DFT results

Task: estimate the HSE result for interstitial H in a-InGaZnO$_4$ cooled at a rate of 3 K ps⁻¹ (sample mean) (remark: a learned potential made the glass; not checked against measurements; the RPA puts such levels lower in energy; some of its traps are shallow in r2SCAN, and may ionise in a larger cell).
Answer: +1/-1 transition level depth below the conduction band edge, from the global-minimum site of each charge state -0.66 eV